First-principles data

We ran r2SCAN on HSE06 geometries on a silicon substitutional on hafnium in monoclinic hafnium oxide (P2_1/c, no. 14) (charge +1, spin 1/2, about C1 symmetry, nucleus: O with 3 Hf at 2.07 to 2.19 Å and 1 O at 2.19 Å, with the most spin) (remark: in a test radical the isotropic part was over 25% off the all-electron value) and found that its ¹⁷O hyperfine coupling (Axx + Ayy + Azz)/3 is -93.1 MHz and its axial component of the ¹⁷O hyperfine tensor, (A∥ − A_iso)/2 is -78.0 MHz.

When a silicon vacancy adjacent to a fluorine substitutional on oxygen in alpha-quartz silica (charge -2, spin 1/2, about C1 symmetry, nucleus: O with 2 Si at 1.61 to 1.65 Å, 2.64 Å from the atom with the most spin) is calculated with PBEsol on HSE06 geometries (remark: HSE06, which gave the structure, may spread the hole too far), the ¹⁷O hyperfine coupling (Axx + Ayy + Azz)/3 is -15.7 MHz, the axial component of the ¹⁷O hyperfine tensor, (A∥ − A_iso)/2 is -2.82 MHz, the ¹⁷O quadrupole coupling constant is -5.35 MHz and the atomic spin population (Voronoi partitioning) is 0.018 electrons.